Simulation summary

Ru in place of one Al atom in the top plane of the Al/Ru-terminated RuAl(110) surface; BEEF-vdW on rescaled rev-vdW-DF2 geometries (remark: the same calculation in rev-vdW-DF2 missed its lab check on pure metals; reference state: magnetic, but relaxed without spin); E_segr from a like site at 4.2 Å depth to this site (negative if exothermic) -0.10 eV
substitutional Cu at a top-layer Al site of the Al-terminated NiAl(100) surface; RPBE on rescaled rev-vdW-DF2 geometries (remark: the same calculation in rev-vdW-DF2 missed its lab check on pure metals); E_segr from a like site at 5.7 Å depth to this site (negative if exothermic) -0.92 eV
substitutional Ir at the Co site 0.1 Å below the Co/Si-terminated CoSi(100) surface; RPBE on rescaled rev-vdW-DF2 geometries (remark: the same calculation in rev-vdW-DF2 missed its lab check on pure metals); E_segr from a like site at 4.3 Å depth to this site (negative if exothermic) -0.60 eV
Ti (P63/mmc), Os on Ti's site at the I2 stacking fault on (0001); RPBE on r2SCAN geometries (remark: not checked against measurements; a lower structure may be missing); segregation energy at the site closest to the fault plane (negative = bound) 0.007 eV; E_seg at the most stable site near the fault, negative for binding -0.155 eV
substitutional H at a top-layer Si site of the Si-terminated IrSi(011) surface, b < a < c, H at a side of the vacated site, vacancy formation included; rev-vdW-DF2 (remark: this method missed its lab check on pure metals; reference state: a whole plane shifted sideways, so it may depend on the slab's size); E_segr from a like site at 4.5 Å depth to this site (negative if exothermic) -1.06 eV
cadmium selenide CdSe (P63mc), Al replacing Cd at the I_2 fault, (0001) plane,, q = +1; PBEsol on rescaled r2SCAN geometries (VASP) (remark: not checked against measurements; uncertain by about 0.01 eV from the potential step across the fault); dopant segregation energy at the site closest to the fault plane, taken from the side of the polar fault with the lower dopant energy, negative values meaning segregation is favored 0.023 eV; minimum segregation energy over sites near the planar fault, for the side of the polar fault on which the defect has the lower energy, negative if bound to the fault -0.004 eV
Ru substituting for one Si atom in the top layer of Si/Ti-terminated Ti5Si3(0001); rev-vdW-DF2 (remark: this method missed its lab check on pure metals; reference state: run without spin, though it may be magnetic); E_segr from a like site at 5.1 Å depth to this site (negative if exothermic) -0.51 eV
Ag (Fm-3m), Ag vacancy at the (111) coherent twin boundary; PBEsol on rescaled r2SCAN geometries (VASP) (remark: not checked against measurements); segregation energy at the site closest to the fault plane (negative = bound) 0.001 eV
C (Fd-3m), interstitial Cu at the intrinsic stacking fault on (111), charge +1; PBEsol on rescaled r2SCAN geometries (VASP) (remark: not checked against measurements); segregation energy at the lowest-energy site in the fault (negative = bound) -1.199 eV